Computed values

tetragonal Pd$_2$NpSi$_2$ (space group I4/mmm) was studied in PBEsol+SOC (remark: not the ground state), where its magnetization M equals 0.65 μB per atom. the hexagonal AgErSi(10-10) surface (space group P-62m) (6.0 Å thin film) was studied in GGA-PBEsol, where its magnetization M equals 0.87 μB per atom. orthorhombic CoFe$_3$Mn (space group Imm2) was studied in HISS, where its magnetization M equals 2.79 μB per atom. Within GGA-PBEsol, monoclinic AgFeKF$_6$ (space group C2) is found to have a magnetization M of 0.44 μB per atom. the hexagonal Ir$_5$Cr(10-10) surface (space group P-62m) (8.1 Å thin film) was studied in r²SCAN, where its magnetization M equals 0.29 μB per atom. Within HISS, the tetragonal NiCs$_2$Br$_5$(100) surface (space group I4mm) (11.3 Å thin film) is found to have a magnetization M of 0.12 μB per atom. Within SOGGA, the (100) surface of PuPt2Si2 (space group P4/nmm) (6.3 Å film) (remark: not the ground state) is found to have a magnetization M of 1.11 μB per atom. the hexagonal PuCl$_3$(0001) surface (space group P6$_3$/m) (4.2 Å thin film) was studied in LDA+U+SOC, where its magnetization M equals 1.14 μB per atom. A (001) film of LaSn (about 13 Å thick, with Eu for the outermost La) was studied in r²SCAN, where its magnetization M equals 1.30 μB per atom. Within MS-PBEl, orthorhombic Al$_5$Cu$_2$CoRu (space group Imm2) is found to have a magnetization M of 0.18 μB per atom. Within LDA, tetragonal Ga$_2$Ti$_2$Y (space group I4/mmm) is found to have a magnetization M of 0.18 μB per atom. Within optB86b-vdW, tetragonal Al$_3$NiMn$_2$ (space group P4/mmm) is found to have a magnetization M of 0.77 μB per atom. The (0001) surface of Fe3Al (space group P63/mmc) (10.3 Å film) was studied in r²SCAN, where its magnetization M equals 1.90 μB per atom. orthorhombic Ni$_5$Co (space group Cmmm) was studied in optB88-vdW, where its magnetization M equals 0.80 μB per atom. Within r²SCAN, a (010) slab of Co$_3$RbO$_6$ (slab thickness of about 13 Å, surface indexed in the ordered cell) is found to have a magnetization M of 0.33 μB per atom. Within GGA-PBEsol, the orthorhombic AlGa$_5$Mn$_6$(010) surface (space group Cmmm) (17.1 Å thin film) is found to have a magnetization M of 1.24 μB per atom. Within GGA-PBEsol, rhombohedral CuPt$_2$Co (space group R-3m) is found to have a magnetization M of 0.58 μB per atom. The (100) surface of Co3Ni (space group Pmmn) (11.9 Å film) was studied in LDA, where its magnetization M equals 1.38 μB per atom. cubic FeRu$_2$Ta (space group Fm-3m) was studied in GGA-PBEsol, where its magnetization M equals 1.14 μB per atom. Within PBEsol+SOC, an ultrathin sheet of rhombohedral MoCu$_2$Cl$_6$ (space group R-3) (1L nanosheet) is found to have a magnetization M of 0.22 μB per atom. monoclinic PdVTe$_4$ (space group Cm) was studied in rVV10, where its magnetization M equals 0.16 μB per atom. Within HSE, the tetragonal ZnEuSbF(101) surface (space group P4/nmm) (7.7 Å thin film) is found to have a magnetization M of 1.75 μB per atom. Within r²SCAN+rVV10, the tetragonal NiIrSr$_2$O$_6$(100) surface (space group I4/m) (8.2 Å thin film) is found to have a magnetization M of 0.39 μB per atom. The (11-20) surface of RbFeO6I (space group P312) (5.0 Å film) was studied in r²SCAN+rVV10, where its magnetization M equals 0.44 μB per atom. Within GGA-PBEsol, the orthorhombic IrFe$_2$(001) surface (space group Cmcm) (10.1 Å thin film) (remark: not the ground state; doubtful) is found to have a magnetization M of 0.49 μB per atom. Within GGA-PBEsol, the tetragonal Cr$_2$ScYO$_8$(100) surface (space group I-4m2) (10.4 Å thin film) is found to have a magnetization M of 0.17 μB per atom. Within HSE12s, a (001) film of FeF2 (about 10 Å thick, with Cl for the outermost F) is found to have a magnetization M of 1.33 μB per atom. The (110) surface of MnFe2PtNi2 (space group P4mm) (7.4 Å film) was studied in GGA-PBEsol (remark: not the ground state), where its magnetization M equals 1.84 μB per atom. the tetragonal ZnIr$_2$Cr(110) surface (space group P4/mmm) (5.8 Å thin film) was studied in vdW-DF-cx (remark: doubtful), where its magnetization M equals 0.20 μB per atom. Within HSE12s, the (001) surface of Rh2Ni3 (space group Immm) (12.8 Å film) (remark: doubtful: the cells may be in different spin or electronic states, so their differences needn't come from the stated change) is found to have a magnetization M of 1.11 μB per atom. the triclinic VZnO$_3$(001) surface (space group P-1) (5.0 Å thin film) was studied in HSE, where its magnetization M equals 0.20 μB per atom. monoclinic VMnB$_6$ (space group Cm) was studied in HSEsol, where its magnetization M equals 0.20 μB per atom.